Computed values

formula & system & theory & shortest bond from adsorbate N to surface Rh [Å] & longest N-H bond length within the adsorbate [Å] & N-N bond length within the adsorbate [Å] \\
\hline
NH2NH coadsorbed with acac on Rh(111) (acac preadsorbed at 1.3 nm⁻²) & 1.57 nm² cell, acac: acetylacetonate & rev-vdW-DF2 & 2.07 & 1.04 & 1.45 \\